Computed values

transition-state theory on HSE06-D3(BJ)//r²SCAN+rVV10 predicts that bis(cyclopentadienyl)ruthenium adsorbed on methylated amorphous SiO2 (a model of SiOCH), with 2.8 Si-CH3 and 1.4 OH per nm² (1.45 nm² cell) (remark: not checked against measurements; one patch of a glass that a learned potential made; the slab may have a lower form) has a k$_B$ T² d ln k$_{des}$/dT for molecular desorption at 250 °C of 0.72 eV, a 150 °C rate constant for desorption as the intact molecule, as log10(k/s⁻¹) of 8.0, a 250 °C rate constant for desorption as the intact molecule, as log10(k/s⁻¹) of 9.6, a 350 °C rate constant for desorption as the intact molecule, as log10(k/s⁻¹) of 10.7 and a 450 °C rate constant for desorption as the intact molecule, as log10(k/s⁻¹) of 11.5.
transition-state theory on rev-vdW-DF2//r²SCAN+rVV10 predicts that Mo(CO)6 adsorbed on a full inhibitor layer of aniline (bound by aniline → C6H6N* + ½ H2; 2.0 per nm²), less one molecule per cell, on bare W(110) surface (1.48 nm² surface unit cell) (remark: not checked against measurements; the adsorbed molecule has taken so much charge that it has all but reacted; with estimated vibrations) has a k$_B$ T² d ln k$_{des}$/dT for molecular desorption at 250 °C of 4.89 eV, a 150 °C rate constant for desorption as the intact molecule, as log10(k/s⁻¹) of -38.8, a 250 °C rate constant for desorption as the intact molecule, as log10(k/s⁻¹) of -27.6 and a 350 °C rate constant for desorption as the intact molecule, as log10(k/s⁻¹) of -20.1.
transition-state theory on rev-vdW-DF2//r²SCAN+rVV10 predicts that RuO4 adsorbed on a full inhibitor layer of thiophene (bound by thiophene → C4H4S*; 2.5 per nm²) on bare Ru(0001) surface (1.57 nm² surface unit cell) (remark: not checked against measurements; with estimated vibrations) has a k$_B$ T² d ln k$_{des}$/dT for molecular desorption at 250 °C of 2.56 eV, a 150 °C rate constant for desorption as the intact molecule, as log10(k/s⁻¹) of -12.7, a 250 °C rate constant for desorption as the intact molecule, as log10(k/s⁻¹) of -6.9 and a 350 °C rate constant for desorption as the intact molecule, as log10(k/s⁻¹) of -3.0.
transition-state theory on rev-vdW-DF2//r²SCAN+rVV10 predicts that (benzene)(1,3-cyclohexadiene)ruthenium adsorbed on a-Si$_3$N$_4$ with 4.3 NH$_2$/nm² and 4.3 NH/nm² (1.16 nm² surface unit cell) (remark: not checked against measurements; one patch of a glass that a learned potential made; the slab has a lower form) has a k$_B$ T² d ln k$_{des}$/dT for molecular desorption at 250 °C of 0.68 eV, a 150 °C rate constant for desorption as the intact molecule, as log10(k/s⁻¹) of 9.8, a 250 °C rate constant for desorption as the intact molecule, as log10(k/s⁻¹) of 11.4, a 350 °C rate constant for desorption as the intact molecule, as log10(k/s⁻¹) of 12.5 and a 450 °C rate constant for desorption as the intact molecule, as log10(k/s⁻¹) of 13.2.
transition-state theory on r²SCAN+rVV10 gives dichlorobis(cyclopentadienyl)hafnium adsorbed on amorphous HfO$_2$ with 6.7 OH/nm² (1.19 nm² surface unit cell) (remark: not checked against measurements; one patch of a glass that a learned potential made) a k$_B$ T² d ln k$_{des}$/dT for molecular desorption at 250 °C of 1.23 eV, a log10(A$_{des}$ / s⁻¹) for molecular desorption at 250 °C of 17.6, a 150 °C rate constant for desorption as the intact molecule, as log10(k/s⁻¹) of 2.9, a 250 °C rate constant for desorption as the intact molecule, as log10(k/s⁻¹) of 5.8, a 350 °C rate constant for desorption as the intact molecule, as log10(k/s⁻¹) of 7.7 and a 450 °C rate constant for desorption as the intact molecule, as log10(k/s⁻¹) of 9.0.
transition-state theory on rev-vdW-DF2//r²SCAN+rVV10 gives MoO2Br2 adsorbed on a full inhibitor layer of bis(dimethylamino)dimethylsilane (bound by SiMe2(NMe2)2 → SiC4H12N* + C2H6N*; 1.1 per nm²) on clean (100) surface of TiN (1.78 nm² surface unit cell) (remark: not checked against measurements; with estimated vibrations) a k$_B$ T² d ln k$_{des}$/dT for molecular desorption at 400 °C of 3.31 eV, a 250 °C rate constant for desorption as the intact molecule, as log10(k/s⁻¹) of -12.8, a 400 °C rate constant for desorption as the intact molecule, as log10(k/s⁻¹) of -5.7 and a 550 °C rate constant for desorption as the intact molecule, as log10(k/s⁻¹) of -1.2.